[DFT-HSE06] tetragonal Rb2K2OBr2 in No. 139: calculated band gap = 2.14 eV
[DFT-PBEsol] Heusler PrAu2In(211) surface: electron work function = 3.69 eV
[r2SCAN+rVV10] tetragonal Ho2CuSb4 in No. 115: G = 39 GPa, tensile modulus = 101 GPa
[DFT-r2SCAN] rhombohedral Sc3Ni2(3-1-24) surface in No. 148, without spin polarization: surface formation energy = 1.44 J m⁻²